α-cristobalite SiO2(101) at a single-silanol coverage of 4.9 groups/nm², etch step (*O)3Si(OH) + H2O(g) → (*O)2Si(OH)2 + *OH (H2O breaking the Si-O back bond, with a neighbouring group of the surface as the proton's relay), simulation box with 1.63 nm² in-plane area by HSE06-D3(BJ)//r²SCAN+rVV10 with a CCSD(T) cluster correction (remark: r2SCAN+rVV10 missed its lab check on barriers; a higher saddle may lie on the way; a lower path may exist) => activation barrier relative to the adsorbed reactants 2.61 eV, saddle-point energy relative to the separated-reactant asymptote 1.93 eV, reverse activation barrier 1.29 eV
Si(100)-(2×1), with one H on each dimer atom, etch step (*Si)2(*SiH)Si(OCH3) + H2O(g) → (*Si)2Si(OCH3)(OH) + *SiH2 (H2O breaking the Si-Si dimer bond), 1.18 nm² cell by r²SCAN+rVV10 (remark: this method missed its lab check on barriers) => activation barrier relative to the adsorbed reactants 1.38 eV, saddle-point energy relative to the separated-reactant asymptote 1.02 eV, reverse activation barrier 2.07 eV
amorphous Si2N2O surface model with NH2, OH and NH groups at respective areal densities of 1.7, 3.4 and 3.4 nm⁻², reaction O-H* + Si3H8 → O-SiH2(SiH3)* + SiH4, 1.18 nm² of surface per supercell by optB88-vdW//r²SCAN+rVV10 (remark: r2SCAN+rVV10 missed its lab check on barriers; its edge-sharing tetrahedra may be unusually reactive; one patch of a glass that a learned potential made; the slab has a lower form) => activation energy from the adsorbed state 1.62 eV, ΔE‡ relative to the separated reactants 0.90 eV
hydrogen-passivated Si0.5Ge0.5(100)-(2×1) surface with a single H on every dimer atom, reaction Ge-H* + SiHCl3 → Ge-SiHCl2* + HCl, 1.22 nm² of surface per supercell by optB88-vdW//r²SCAN+rVV10 (remark: r2SCAN+rVV10 missed its lab check on barriers; one random arrangement of the alloy; other bonds change too) => activation energy from the adsorbed state 1.62 eV, ΔE‡ relative to the separated reactants 1.19 eV
OH-terminated anatase TiO2(001) with 4.7 terminal OH groups per nm², reaction O-H* + (O)2Ti(OiPr)2* → (O)3Ti(OiPr)* + iPrOH (later ligand exchange; following O-H* + Ti(OiPr)4 → O-Ti(OiPr)3* + iPrOH and then O-H* + O-Ti(OiPr)3* → (O)2Ti(OiPr)2* + iPrOH; the grafted Ti is bonded to two O of the surface), slab model with a 1.28 nm² lateral cell by r²SCAN+rVV10 (remark: this method missed its lab check on barriers; may be largely strain) => barrier height 0.42 eV, reverse barrier from the adsorbed products 0.13 eV, overall barrier height, largest energy difference between any state and a later, higher one, counting desorption 1.06 eV
amorphous Ta2O5 with 4.7 OH/nm², reaction O-H* + MoOCl4 → O-MoOCl3* + HCl, 1.27 nm² of surface per supercell by r²SCAN+rVV10 (remark: this method missed its lab check on barriers; a lower path may exist; a proton moves first, over the path's highest saddle; includes a surface proton's move; one patch of a glass that a learned potential made; other bonds change too; the slab has a lower form) => activation energy from the adsorbed state 0.24 eV
Cu2O(100) slab with 5.6 bridge-bonded OH per nm² (native Cu oxide model), reaction O-H* + Ru(dmpd)2 → O-Ru(dmpd)* + Hdmpd (Ru(dmpd)2 = bis(2,4-dimethylpentadienyl)ruthenium), 1.43 nm² of surface per supercell by optB88-vdW//r²SCAN+rVV10 (remark: r2SCAN+rVV10 missed its lab check on barriers; the saddle may be that of another motion) => activation energy from the adsorbed state 1.07 eV, ΔE‡ relative to the separated reactants 0.05 eV
bare Ru(0001), reaction Ru(chd)(CO)3 → Ru(chd)(CO)2* + CO* (Ru(chd)(CO)3 = tricarbonyl(1,3-cyclohexadiene)ruthenium), 1.01 nm² cell by r²SCAN+rVV10 (remark: this method missed its lab check on barriers) => activation energy from the adsorbed state 0.16 eV, ΔE‡ relative to the separated reactants -4.06 eV
(100) surface of β-ZrF4, ligand transfer F* + Hhfac → hfac* + HF, which hands hfac to a top Zr atom (originally bonded to 6 F), periodic surface cell, 1.54 nm² in area by HSE06-D3(BJ)//r²SCAN+rVV10 (remark: r2SCAN+rVV10 missed its lab check on barriers) => activation barrier relative to the adsorbed state 0.63 eV, saddle-point energy relative to the separated reactants -0.51 eV, reverse barrier from the adsorbed products 0.37 eV, maximum energy climb along the path through desorption, from any state to a later one 0.63 eV
Ir(111) clean surface, reaction TiCl3* → TiCl2* + Cl* (further dissociation; following TiCl4 → TiCl3* + Cl*; the grafted Ti is bonded to three Ir of the surface), slab model with a 1.02 nm² lateral cell by r²SCAN+rVV10 (remark: not checked against measurements) => barrier height 0.46 eV, barrier for the reverse reaction 0.20 eV
AlN(0001) fully covered by NH2 and NH3 in a 3:1 ratio, one per top Al site, reaction Ru(acac)2(CO)2 → Ru(acac)2(CO)* + CO (Ru(acac)2(CO)2 = bis(acetylacetonato)dicarbonylruthenium), 1.00 nm² of surface per supercell by ωB97M-V//r²SCAN+rVV10 (remark: r2SCAN+rVV10 missed its lab check on barriers; crowded by its periodic images; the polar slab has an unscreened field) => activation energy from the adsorbed state 1.65 eV
TiN(111) covered by a complete O layer continuing the N sublattice, with H on one third of the O atoms, reaction butanal → C4H7O* + H* (by C-H scission), 0.93 nm² of surface per supercell by RPBE//r²SCAN+rVV10 (remark: r2SCAN+rVV10 missed its lab check on barriers; a lower path may exist) => activation energy from the adsorbed state 3.55 eV, ΔE‡ relative to the separated reactants 3.66 eV